First-principles data

W (Im3̄m, cubic), migration of the B interstitial, path: the lowest for long-range travel by RPBE (remark: the same calculation in PBEsol missed its lab check) → migration volume ΔV_m = ∂E_m/∂P 1.0 Å3, dE_m/dε for in-plane biaxial strain, (110) plane (ε > 0 in tension, min. over orientations) -82 meV/%, strain derivative of the migration barrier for biaxial strain in the (110) plane (tensile positive), maximum over orientations 96 meV/%, minimum strain derivative of the migration barrier over orientations, uniaxial stress along [100] (tensile strain positive) -92 meV/%, highest change in migration barrier per unit tensile strain over all orientations, uniaxial stress along [100] 157 meV/%
gas-phase reaction Zr(NMe2)2(OH)2 → Zr(NMe2)2(OH) + OH by PBE0-D3(BJ) → r(Zr-O), leaving ligand, reactant geometry 1.946 Å, cumulative Wiberg-Mayer bond order of the leaving ligand to the remaining fragment 0.96, relaxed force constant (1/compliance constant) of the scissile bond 301 N/m, net Bader charge on the leaving group in the reactant -0.68 e, electronic dissociation energy with fragments kept at their geometries in the reactant 551 kJ mol⁻¹
bare Mo(110), band of the in-plane vibration of H bonded to three Mo (the lower in wavenumber of 2 such; one mode per cell) at the reacting site before the step F* + H* → HF (earlier: HF dissociates at a bond to H), 1.1 nm² cell by r²SCAN+rVV10 (remark: not checked against measurements) → absolute IR intensity A per cell (E-field perpendicular to the surface) 0.1 km/mol
non-crystalline InGaZnO₄ formed by cooling at 3 kelvin per picosecond, Zn atom (bonded to 4 O; 2.88 Å from the defect) at an O vacancy holding one H (charge +1; as H on metal; the missing O was bonded to 2 In, 1 Ga and 1 Zn; nearest metals Ga at 1.6 Å, Zn at 2.0 Å, In at 2.2 Å, In at 2.6 Å and Zn at 3.3 Å) by DFT-r2SCAN (remark: such values missed their lab check; a learned potential made the glass) → ⁶⁷Zn C_Q 16.8 MHz, η (EFG) 0.52
amorphous SiO₂ with 4.1 OH per 100 Å² of surface, reaction O-H* + HfCp2Cl2 → O-Hf(C5H5)Cl2* + CpH (HfCp2Cl2 = dichlorobis(cyclopentadienyl)hafnium) at a full inhibitor layer of acetic acid (bound by AcOH + OH* → C2H3O2* + H2O; 3.4 per nm²), less one molecule per cell,, 1.45 nm² cell, gas at 10 Pa by transition-state theory on ωB97M-V//r²SCAN+rVV10 (remark: not checked against measurements; one patch of a glass that a learned potential made; the slab has a lower form; with estimated vibrations) → log10 of the rate constant from the adsorbed state in s⁻¹ at 250 °C -6.9
second transition state in the aqueous oxidation of the Si-Ge bond of Si(GeH3)(OH)2-GeH3 (a cluster model of SiGe) by HO2⁻, 3 further explicit waters, etchant at 1 mol/L, multistep oxidation; at this point: Ge-O forms, Si-Ge breaks, O-O breaks and H transfer by ωB97M-V/SMD//B3LYP-D4 → Wiberg index of the scissile Si–Ge bond to the leaving group 0.56, intrinsic atomic orbital (IAO) charge on the Si center 1.35 e, IAO-derived partial atomic charge on the Ge being displaced 0.07 e
product complex of the vapor-phase ligand redistribution GaF₃ + Si₂H₆ → GaHF₂ + SiH₃SiH₂F, singlet by ωB97M-V//ωB97X-D3(BJ) (remark: not checked against measurements) → enthalpy change from the free reactants at 298 K -124.8 kJ mol⁻¹
bare W(110) vs. amorphous Si₃N₄ (4.3 nm⁻² NH₂, 4.3 nm⁻² NH), initial uptake of Mo(CO)6 after the inhibitor thiophene (100 Pa; a layer with a one-molecule gap in each cell wherever it stays), precursor at 10 Pa by transition-state theory on rev-vdW-DF2//r²SCAN+rVV10 (no better than guessing on published processes) (remark: this method missed its lab check on sticking probabilities; first steps on ideal surfaces, not a film's selectivity; one patch of a glass that a learned potential made; the slab has a lower form; this approach missed its lab check on selectivity; uptake on W(110) may be too high) → log10[uptake rate on W(110) / uptake rate on Si₃N₄] at 150 °C 13.2, log10[uptake rate on W(110) / uptake rate on Si₃N₄] at 250 °C 11.5, log10[uptake rate on W(110) / uptake rate on Si₃N₄] at 350 °C 10.3